Calculated properties

r2SCAN+rVV10 gives the removal of one surface atom as NH3(g) on AlN(10-10), with one OH on each top Al and one H on each top N, after adsorbing 6.5 HF per nm² (surface unit cell of 0.93 nm²) (remark: not checked against measurements; a rebuilt layer, which a real surface needn't reach; an upper bound; the starting surface has a lower form) a removal energy (at the easiest site found, with any ligands taken from the surface) of 0.49 eV.